Computed values

orthorhombic Sb2Se3 (#62), vanadium on the Sb site, substitutional on Wyckoff letter c (multiplicity 4), selenium coordination number 5, mean neighbour distance 2.84 Å by DD-RSH-CAM (remark: this method missed its lab check) → most positive stable charge state 0.00 e, lower limit of the stable charge states -1 e